DFT results

compound	space group	system	theory	computed smallest direct gap [eV]
MoCl$_6$	P$\bar{3}$1m	at 1 GPa	r2SCAN+D3(BJ)	1.088